Simulation summary

- non-crystalline In–Ga–Zn oxide with [In]:[Ga]:[Zn] = 2:1:2, Ga atom (bonded to 5 O; to 6 O without the defect; 3.66 Å from the defect) at an O vacancy holding one H (charge +1; as H on metal; the missing O was bonded to 1 In and 2 Ga; nearest metals Ga at 2.1 Å, Ga at 2.4 Å, In at 2.7 Å, Zn at 3.2 Å and Zn at 3.2 Å): LAK on r2SCAN geometries (remark: such values missed their lab check; a learned potential made the glass) ⁷¹Ga NMR quadrupolar coupling parameter C_Q -13.3 MHz
- low-density amorphous InGaZnO4 (4.75 g/cm³), Ga atom (bonded to 5 O; to 4 O without the defect; 3.71 Å from the defect) at an O vacancy holding one H (charge +1; as H on metal; the missing O was bonded to 2 Ga and 1 Zn; nearest metals Zn at 2.0 Å, Ga at 2.5 Å, Ga at 3.3 Å, In at 3.6 Å and In at 3.7 Å): LAK on r2SCAN geometries (remark: such values missed their lab check; a learned potential made the glass; includes a lasting rearrangement of the glass; the sign means little, as η is near 1) ⁷¹Ga NMR quadrupolar coupling parameter C_Q -20.9 MHz
- glassy Ga2O3, Ga atom (bonded to 4 O at 1.81 to 1.93 Å) (the higher in coupling of 2 such), defect-free, melt-quenched sample 2: HSE06 on r2SCAN geometries (remark: such values missed their lab check; a learned potential made the glass) ⁷¹Ga NMR quadrupolar coupling parameter C_Q 23.2 MHz
- amorphous In-Ga-Zn oxide (In:Ga:Zn = 3:2:1), Ga atom (bonded to 5 O at 1.80 to 2.06 Å), defect-free, quenched sample 2: LAK on r2SCAN geometries (remark: such values missed their lab check; a learned potential made the glass) ⁷¹Ga NMR quadrupolar coupling parameter C_Q -25.6 MHz